Computed values

Task: estimate the rev-vdW-DF2 result for the (100) facet of orthorhombic plumbic oxide (Pnnm, orthorhombic) (12.5 Å thick film).
Answer: ionization potential 7.90 eV